First-principles data

We ran HSE06 on tetragonal GaBe2CuTe4 (I-42m, No. 121) and found that its ΔEf is -0.44 eV per atom.

When monoclinic TaBa2N3 (C2/c, No. 15) is calculated with r2SCAN, the ΔEf is -1.32 eV per atom.

We ran r2SCAN on cubic BiAl8As7 (F-43m, No. 216) and found that its ΔEf is -0.51 eV per atom.

When B-Ta2O5 is calculated with HSE06, the ΔEf is -2.93 eV per atom. When Ta2O5 (phase not stated) is measured, the formation enthalpy is -489 kcal/mol (298 K).